| Crystal | Symmetry | Functional | Result |
|---|---|---|---|
| BaCuZnSn2 | I-4m2 | r²SCAN | Im ε$_{inter}$ at ħω = 3 eV 14; Im ε$_{inter}$ at ħω = 5 eV 6.7 |
| Sr2CaAl2Ge2 | Immm | r²SCAN | volume 27.3 Å³/atom |
| PbCuPdF$_{6}$ | C2 | r2SCAN+U | Cu-projected spin moment magnitude from a calculation with spin-orbit coupling 0.79 Bohr magnetons; total spin magnetic moment with spin-orbit coupling 1.00 μB per formula unit |
| H2Te | P21/m | r2SCAN+rVV10 | D(E$_{F}$) with spin-orbit interaction 0.14 per eV per atom |